Simulation summary

At the PBE+D3(BJ) level, an iron-on-vanadium substitution in hexagonal MoVS4 [No. 187] (site fraction 1/4) shows a N(E) within ~0.4 eV of EF of 0.157 states/eV per atom, a spin polarization near EF of -4.20 %, a total spin magnetic moment of the cell of 0.339 μ_B and a largest on-site spin moment of 0.132 μ_B.
According to rev-vdW-DF2, Mo3VS2Te6 [Pmm2] (remark: doubtful: the average over energy may be far from the value at the Fermi level itself, and can even change the other way) has a N(E) within ~0.4 eV of EF of 0.337 states/eV per atom.
According to optB88-vdW, a silicon-on-indium substitution (next to 1 As and 5 P) in tetragonal In3P2As [No. 139] (site fraction 1/15) has a N(E) within ~0.4 eV of EF of 0.437 states/eV per atom.
According to r²SCAN+rVV10, an antimony-on-silicon substitution (next to 2 Ge, 1 Ir and 5 Ni) in monoclinic IrNi3GeSi3 [No. 6] (16.7% Sb doping) has a N(E) within ~0.4 eV of EF of 0.298 states/eV per atom.
At the DFT (PBEsol) level, HfZrN2 [P4/mmm] shows a N(E) within ~0.4 eV of EF of 0.316 states/eV per atom, a G_Hill of 164.3 GPa, a polycrystalline Young's modulus (Hill) of 412.5 GPa, a ΔE_mix vs. Fm-3m HfN and Fm-3m ZrN of 2.889 meV atom⁻¹, an isotropic Poisson ratio (VRH) of 0.255 and a vL (polycrystal) of 6.839 km/s.
According to RPBE, a bismuth-on-germanium substitution in trigonal GeSi4C [No. 156] (site fraction 1/4) has a N(E) within ~0.4 eV of EF of 0.177 states/eV per atom.
According to PBE+rVV10L, iron on a lattice site in hcp cobalt metal (4.17% Fe doping, -3% biaxial strain in the (0001) plane) has a N(E) within ~0.4 eV of EF of 1.044 states/eV per atom, a spin polarization near EF of -52.79 %, a total spin magnetic moment of the cell of 38.95 μ_B and a largest on-site spin moment of 2.484 μ_B.
At the DFT (PBEsol) level, a neutral niobium antisite on the tantalum site in trigonal TaNbN [No. 157] (27-atom host supercell) shows a N(E) within ~0.4 eV of EF of 0.405 states/eV per atom.
According to DFT (PBEsol), a neutral carbon interstitial defect in hexagonal molybdenum mononitride [No. 194] (32-atom host supercell) has a N(E) within ~0.4 eV of EF of 0.371 states/eV per atom.
According to DFT-LDA, tetragonal NbWC2 [No. 123] has a N(E) within ~0.4 eV of EF of 0.406 states/eV per atom.
At the r2SCAN meta-GGA level, a neutral aluminum antisite on the copper site in fluorite-type Al2Cu (24-atom host supercell) shows a N(E) within ~0.4 eV of EF of 0.259 states/eV per atom.
According to optB88-vdW, SnSb2S2Te2 [R-3m] (remark: doubtful: the average over energy may be far from the value at the Fermi level itself, and can even change the other way) has a N(E) within ~0.4 eV of EF of 0.361 states/eV per atom.
According to DFT (PBEsol), GaAlNP [Pmm2] (remark: doubtful) has a N(E) within ~0.4 eV of EF of 0.049 states/eV per atom.
At the r2SCAN meta-GGA level, monoclinic Mo4SOSe3Te3 [No. 6] shows a N(E) within ~0.4 eV of EF of 0.273 states/eV per atom.
At the DFT (PBEsol) level, a neutral hydrogen interstitial defect in orthorhombic Hf2NbN3 [No. 71] (30-atom host supercell) shows a N(E) within ~0.4 eV of EF of 0.293 states/eV per atom.
According to DFT-LDA, a gallium-on-platinum substitution (next to 6 Cu and 6 Pt) in trigonal IrPt2Cu3 [No. 156] (12.5% Ga doping) has a N(E) within ~0.4 eV of EF of 0.751 states/eV per atom and a largest on-site spin moment of 0.001 μ_B.
According to DFT (PBEsol), Nb substituting for W in W [Im-3m] (3.12% Nb) has a N(E) within ~0.4 eV of EF of 0.452 states/eV per atom.
According to optB88-vdW, trigonal Sn3CGe2 [No. 156] has a N(E) within ~0.4 eV of EF of 0.171 states/eV per atom.
At the vdW-DF-C09 level, a phosphorus-on-oxygen substitution in rutile-type osmium(IV) oxide (site fraction 1/16) shows a N(E) within ~0.4 eV of EF of 0.529 states/eV per atom.
According to DFT-LDA, AuSb2 [Pa-3] has a N(E) within ~0.4 eV of EF of 0.398 states/eV per atom.
According to DFT-LDA, nickeline (NiAs) [P63/mmc] has a N(E) within ~0.4 eV of EF of 0.620 states/eV per atom.
According to TPSS, In substituting for Sn in Ni3Cd2Sn2 [C2/m] (25% In) has a N(E) within ~0.4 eV of EF of 0.625 states/eV per atom.
According to r2SCAN meta-GGA, a neutral Co interstitial in Co3NiSi8 [Cmmm] (24-atom cell) has a N(E) within ~0.4 eV of EF of 0.255 states/eV per atom.
According to r2SCAN meta-GGA, Zr2CS MAX phase [P63/mmc] has a N(E) within ~0.4 eV of EF of 0.229 states/eV per atom.
At the DFT (PBEsol) level, tetragonal Ni6CuAl [No. 123] shows a N(E) within ~0.4 eV of EF of 1.126 states/eV per atom, a spin polarization near EF of -32.86 % and a largest on-site spin moment of 0.411 μ_B.
According to WC, NaCu4O4 [P-3m1] (remark: doubtful) has a N(E) within ~0.4 eV of EF of 0.721 states/eV per atom.
At the DFT (PBEsol) level, Sr3Ca3Au2Hg2 [Amm2] shows a N(E) within ~0.4 eV of EF of 0.667 states/eV per atom.
At the LAK level, RuCu2Al6 [Cmmm] shows a N(E) within ~0.4 eV of EF of 0.416 states/eV per atom.
At the DFT-LDA level, a sheet of CrPtSe4 (remark: doubtful) shows a N(E) within ~0.4 eV of EF of 0.549 states/eV per atom and a spin polarization near EF of 56.03 %.
At the DFT (PBE) level, monoclinic As4P [No. 8] shows a N(E) within ~0.4 eV of EF of 0.129 states/eV per atom.
At the r2SCAN meta-GGA level, a neutral oxygen self-interstitial in rutile-type ruthenium oxide (24-atom host supercell) shows a N(E) within ~0.4 eV of EF of 0.574 states/eV per atom.
According to DFT (PBEsol), a neutral nitrogen-site vacancy (next to 6 W) in hexagonal W2MoN3 [No. 187] (24-atom host supercell) has a N(E) within ~0.4 eV of EF of 0.487 states/eV per atom.